Computed values

r²SCAN run on Pt3Ge (space group C2/m) finished: reflectivity at 450 nm = 57 %, reflectivity at 550 nm = 57 %, reflectivity at 633 nm = 58 %, reflectivity at 650 nm = 58 %
r²SCAN run on Ta3ZnC2 (space group P63/mmc) finished: reflectivity at 450 nm = 50 %, reflectivity at 550 nm = 58 %, reflectivity at 633 nm = 58 %, reflectivity at 650 nm = 57 %
r²SCAN run on CaAu6Al (space group P4/mmm) finished: reflectivity at 450 nm = 51 %, reflectivity at 550 nm = 68 %, reflectivity at 633 nm = 77 %, reflectivity at 650 nm = 77 %
r²SCAN run on SmNi2Sb2 (space group P4/nmm) finished: reflectivity at 450 nm = 47 %, reflectivity at 550 nm = 51 %, reflectivity at 633 nm = 53 %, reflectivity at 650 nm = 53 %
r²SCAN run on NiSbP (space group P2_1/c) finished: reflectivity at 450 nm = 59 %, reflectivity at 550 nm = 60 %, reflectivity at 633 nm = 59 %, reflectivity at 650 nm = 58 %
r2SCAN+rVV10 run on Hf2Te3 (space group R-3) finished: reflectivity at 450 nm = 33 %, reflectivity at 550 nm = 37 %, reflectivity at 633 nm = 34 %, reflectivity at 650 nm = 34 %
r²SCAN run on Ca3Au2Zn4 (space group C2/m) finished: reflectivity at 450 nm = 62 %, reflectivity at 550 nm = 64 %, reflectivity at 633 nm = 72 %, reflectivity at 650 nm = 74 %
r²SCAN run on Ti4RhIr3 (space group I4/mmm) finished: reflectivity at 450 nm = 53 %, reflectivity at 550 nm = 55 %, reflectivity at 633 nm = 54 %, reflectivity at 650 nm = 53 %
r²SCAN run on YCoGe2 (space group Immm) finished: reflectivity at 450 nm = 45 %, reflectivity at 550 nm = 46 %, reflectivity at 633 nm = 45 %, reflectivity at 650 nm = 45 %
r²SCAN run on YCu6O8Br (space group Fm-3m) finished: reflectivity at 450 nm = 27 %, reflectivity at 550 nm = 26 %, reflectivity at 633 nm = 28 %, reflectivity at 650 nm = 30 %
r²SCAN run on ordered Nb3In0.5Ga0.5 (space group R-3) finished: reflectivity at 450 nm = 55 %, reflectivity at 550 nm = 57 %, reflectivity at 633 nm = 60 %, reflectivity at 650 nm = 60 %
r²SCAN run on TiMo3Ga2C2 (space group P3m1) finished: reflectivity at 450 nm = 49 %, reflectivity at 550 nm = 49 %, reflectivity at 633 nm = 49 %, reflectivity at 650 nm = 50 %
r²SCAN run on La2MgSn9 (space group P4/mmm) finished: reflectivity at 450 nm = 70 %, reflectivity at 550 nm = 76 %, reflectivity at 633 nm = 79 %, reflectivity at 650 nm = 79 %
r²SCAN run on CaGaSn (space group P6_3/mmc) finished: reflectivity at 450 nm = 58 %, reflectivity at 550 nm = 58 %, reflectivity at 633 nm = 58 %, reflectivity at 650 nm = 59 %
r²SCAN run on Sr2CuGa3Al4 (space group P-4m2) finished: reflectivity at 450 nm = 58 %, reflectivity at 550 nm = 56 %, reflectivity at 633 nm = 55 %, reflectivity at 650 nm = 53 %
r²SCAN run on La2Pd4Al3Ge (space group P-4m2) finished: reflectivity at 450 nm = 46 %, reflectivity at 550 nm = 57 %, reflectivity at 633 nm = 62 %, reflectivity at 650 nm = 63 %